Simulation summary

rev-vdW-DF2 predicts that hexagonal CdSnS2 (space group P-6m2) has a formation energy from the elements of -0.36 eV/atom.
TPSS predicts that Sn2Si3 (space group C2/m) (remark: doubtful: it includes the strain energy of another functional's geometry) has a formation energy from the elements of 0.13 eV/atom.
GGA-PBEsol predicts that monoclinic MgVAsO6 (space group Cm) has a formation energy from the elements of -2.05 eV/atom.
r2SCAN+rVV10 predicts that monoclinic ordered W0.5Mo0.5O3 (space group P2_1/m) (remark: doubtful: it includes the strain energy of another functional's geometry) has a formation energy from the elements of -2.18 eV/atom.
SCAN predicts that In3GaSe6 (space group R3) (remark: doubtful: it includes the strain energy of another functional's geometry) has a formation energy from the elements of -0.53 eV/atom.
rVV10 predicts that AsSc3SeTe5 (space group Cm) (remark: doubtful: it includes the strain energy of another functional's geometry) has a formation energy from the elements of -0.74 eV/atom.
SCAN gives Al3AsSb2 (space group I-4m2) a formation energy from the elements of -0.31 eV/atom.
SCAN gives cubic BaSrHfNbO6 (space group F-43m) a formation energy from the elements of -3.43 eV/atom.